Calculated properties

Compound; Case; Functional; Remark; Change in work function on coating [eV]
bare Ir(111); ordered monolayer of the phosphonic acid C12H11O3P (R-PO(OH)2 → RPO3H* + ½ H2, R = biphenyl-4-yl), 3.93 molecules per nm², 2 per cell; BEEF-vdW on rev-vdW-DF2 geometries; "this kind of calculation missed its lab check; such changes were mostly too negative"; -1.98
bare (111)-oriented rhodium surface; ordered monolayer of the phosphonic acid C11H25O3P (R-PO(OH)2 → RPO3H* + ½ H2, R = undecyl), 4.6 molecules/nm², 2 per cell; rev-vdW-DF2; "this kind of calculation missed its lab check; such changes were mostly too negative"; -1.55